Computed values

[hybrid DFT (HSE06)] BiSc₂Se₃Y₂ [Cmmm]: ΘD (elastic) = 295.8 K
[DFT-PBEsol] MgMoN₂ [R3̄m], using the MgTiN₂ cell parameters: ΘD (elastic) = 764.5 K
[DFT-PBEsol] K₂MgP₂Rb₂ [R3̄m]: ΘD (elastic) = 181.6 K
[DFT-PBEsol] Cd₂S₃Zn [Cc]: ΘD (elastic) = 255.0 K
[DFT (r2SCAN)] Bi₂CN₂O₂ [P6₃/mmc]: ΘD (elastic) = 241.1 K
[DFT (r2SCAN)] Ir₂TaW₃ [Cmmm]: ΘD (elastic) = 268.8 K
[DFT (r2SCAN)] FeLuNO [P4/mmm] (remark: doubtful): ΘD (elastic) = 457.9 K
[DFT-PBEsol] Co₃Ti [Pm3̄m], using the ZrCo₃ cell parameters: ΘD (elastic) = 430.9 K
[DFT (r2SCAN)] Ge₂Lu₂Zn [Immm], using the Lu₂ZnSi₂ cell parameters: ΘD (elastic) = 319.0 K
[DFT-PBEsol] As₄Ca₃Zn₂ [C2/m]: ΘD (elastic) = 322.4 K
[DFT-PBEsol] BaFeLaO₆Sn [Pc] (remark: not the ground state): ΘD (elastic) = 443.3 K
[DFT-PBEsol] AuCe₄In₂Pt₃ [Amm2]: ΘD (elastic) = 214.8 K
[hybrid DFT (HSE06)] Al₂Mg₃O₆ [R3m]: ΘD (elastic) = 658.4 K
[DFT (r2SCAN)] BeCd₃Mg₂S₆ [P3m1]: ΘD (elastic) = 250.2 K
[optB88-vdW] O₃PbZn₂ [Immm]: ΘD (elastic) = 340.1 K
[DFT-PBEsol] AgPd₂Zn [P4/mmm], relaxed from Cmmm: ΘD (elastic) = 275.5 K
[DFT-PBEsol] B₆TiV [Cm]: ΘD (elastic) = 1237 K
[DFT-PBEsol] BeMg₄Te₅ [I4̄]: ΘD (elastic) = 204.8 K
[hybrid DFT (HSE06)] Ga₂TiZn [P4/mmm]: ΘD (elastic) = 438.9 K
[DFT-PBEsol] MnNbTa [P3m1]: ΘD (elastic) = 342.4 K
[DFT-PBEsol] AsSbSc₂ [R3̄m]: ΘD (elastic) = 339.2 K
[DFT (r2SCAN)] BGa₂InP₄ [R3m]: ΘD (elastic) = 432.2 K
[DFT (r2SCAN)] CoGeRuZr [F4̄3m]: ΘD (elastic) = 355.3 K
[SevenNet-0 (machine-learned potential)] CuIr₇ [Fm3̄m]: ΘD (elastic) = 241.4 K